Calculated properties

AgMg2InTe4 (space group I-42m), (110) surface, ending in Mg2Te2 over AgInTe2, from the bulk band edges | r2SCAN+rVV10 | electron affinity: 4.07 eV